Simulation summary

Ir(111)-(2×2)-O (fcc hollow, 1/4 ML), band of the C-H stretch of CH bonded to two C and Pt (3 modes per cell) at the reacting site after the step Pt(MeCp)Me3 → C9H15Pt* + H* (Pt(MeCp)Me3 dissociates at a C-H bond of the ring's methyl), 1.0 nm² cell by r2SCAN+rVV10 (remark: such values missed their lab check in r2SCAN+rVV10; the product may have lower forms) -> lower end of the band's harmonic frequency range 3206 cm⁻¹, ω_harm (highest mode of the band) 3230 cm⁻¹
Si(110) surface with all other sites capped by H, band of the antisymmetric Sn-Cl stretch of Cl bonded to Sn (2 modes per cell) at the reacting site after the step SnCl4(g) → SnCl3* + Cl* (at two bonded surface atoms (bare Si and bare Si)), 1.3 nm² cell by r2SCAN+rVV10 (remark: the product may have lower forms) -> lower end of the band's harmonic frequency range 350 cm⁻¹, ω_harm (highest mode of the band) 359 cm⁻¹
α-cristobalite SiO2(101) surface with 4.9 single silanol groups per nm², band of the antisymmetric deformation of CH3 bonded to C (12 modes per cell) at the reacting site after the step O-H* + Hf(OiPr)4 → O-Hf(OiPr)3* + iPrOH, 1.6 nm² cell by r2SCAN+rVV10 (remark: such values missed their lab check in r2SCAN+rVV10; the product may have lower forms) -> lower end of the band's harmonic frequency range 1462 cm⁻¹, ω_harm (highest mode of the band) 1496 cm⁻¹
surface-hydroxylated α-Al2O3(0001) with bridge-bonded OH at an areal density of 15.3 nm⁻², band of the antisymmetric C-H stretch of CH3 bonded to N (the lower in wavenumber of 2 such; 2 modes per cell) at the reacting site before the step O-H* + O-SiMe2(NMe2)* → (O)2SiMe2* + HNMe2 (earlier: SiMe2(NMe2)2 binds at O-H and loses NMe2 as HNMe2), 1.4 nm² cell by r2SCAN+rVV10 (remark: such values missed their lab check in r2SCAN+rVV10) -> lower end of the band's harmonic frequency range 2985 cm⁻¹, ω_harm (highest mode of the band) 2996 cm⁻¹